Formula	Space group	Case	Functional	Remark	Total spin moment per cell [Bohr magnetons]	Largest local spin magnetic moment μ<sub>spin</sub> [Bohr magnetons]
InGa5As6	Cm	Fe substituting for Ga (site 4 of 5), 10% Fe	DFT (PBEsol)	doubtful: the moment doesn't fit the electron count, so bands are partly filled on this k-mesh	4.066	3.194
H<sub>4</sub>MnO<sub>2</sub>Cl<sub>2</sub>	C2/m	Cr on the Mn site (CrMn), 1 in 4	DFT (PBEsol)	not the ground state	19	4.025
InGa2Al3As6	Pm	neutral As vacancy (site 5 of 6), 24-atom cell	DFT (PBEsol)	doubtful	0.168	0.020
LiPSe<sub>2</sub>	Cc	I on the Se site (ISe) (2-fold site), under +2.4% of biaxial strain in the (100) plane (on the ordered crystal's own axes), 1 in 16	RPBE	doubtful	0.038	0.004